DFT results

Formula & System & Functional & Remark & net Bader charge of the ruthenium atom in the ground state [e] & q_Bader(Ru) with the core hole (hole charge included) [e] & Spread of the Ru 3d5/2 initial-state shifts across like atoms (highest minus lowest) [eV] \\
\hline
O(2×2)/Ru(0001) surface with hcp-site O at 1/4 ML coverage & surface Ru atom (bonded to 9 Ru, and to F of the adsorbate; 1.2 Å below the adsorbate-free surface's top heavy atom; one of 3 alike) beside reacted SF6 (split into F3S (with no bond to the surface) and 3 × F (on Ru)), coverage = 0.99/nm2 & r2SCAN on r2SCAN+rVV10 geometries & other products may be lower & 0.24 & -0.08 & 0.20 \\